First-principles data

- HfMo3S4Te2Se2 (Cm): PET-MAD-S 1.6 (machine-learned potential) formation energy -0.86 eV per atom
- (001) CaAuGa surface (C2/m, #12), 10.7 Å thick film: PBEsol work function 3.00 eV
- Ga₄Al₃Sb₇ (R3, #146), Zn_Ga (site 2 of 2), 1 in every 8 substituted: rev-vdW-DF2 (remark: doubtful: it includes the strain energy of another functional's geometry) substitution energy 0.50 eV
- Hf6AgSb2, (10-10) film, about 13 Å thick (on the ordered crystal's own axes), with Zr for the outermost Hf: r2SCAN work function 3.92 eV
- Ba3Mg2 (P4/mmm): PBEsol density of states within about 0.2 eV of the Fermi level 1.102 states/eV per atom
- CoNi₃GeSi₃ (R3, #146): HSE06 density of states within about 0.4 eV of the Fermi level 0.215 states/eV per atom
- In₅GaP₆ (C222, #21), neutral v_P (next to 1 Ga and 3 In), 24-atom supercell, referenced to the pure elements: r2SCAN formation energy 2.82 eV
- Nb₃VO₁₀ (Pm, #6): HSE06+D3 density 4.609 g/cm³, mean distance to the nearest neighbour 1.782 Å, lattice constant a 6.552 Å, lattice constant b 3.724 Å, lattice constant c 7.230 Å, β of the conventional cell 90.86 °